| Crystal | System | Method | Remark | log10 of the uptake rate on TiN(100) over that on SiO₂ at 150 °C | log10 of the uptake rate on TiN(100) over that on SiO₂ at 250 °C | log10 of the uptake rate on TiN(100) over that on SiO₂ at 350 °C |
|---|---|---|---|---|---|---|
| bare TiN(100) vs. a-SiO₂, σ(OH) = 4.1 nm⁻² | initial uptake of tetraisopropoxohafnium with no inhibitor, 10 Pa precursor partial pressure | transition-state theory on r2SCAN+rVV10 (no better than guessing on published processes) | this method missed its lab check on sticking probabilities; first steps on ideal surfaces, not a film's selectivity; one patch of a glass that a learned potential made; the slab has a lower form; this approach missed its lab check on selectivity; uptake on TiN(100) may be too high | 0.0 | 0.0 | 0.0 |